- MgCd6ZnS8 in P-42m: HSE06 hybrid DFT lattice constant a 5.798 Å, lattice constant c 11.61 Å, density 4.345 g/cm³, mean distance to the nearest neighbour 2.463 Å, shortest distance from S to its first shell of neighbours 2.372 Å, longest distance from S to its first shell of neighbours 2.549 Å
- Mo$_{8}$Nb$_{2}$Ta in C2/m: r2SCAN meta-GGA lattice constant a 13.16 Å, lattice constant b 4.501 Å, lattice constant c 6.960 Å, density 10.57 g/cm³, mean distance to the nearest neighbour 2.724 Å, β of the conventional cell 120.2 °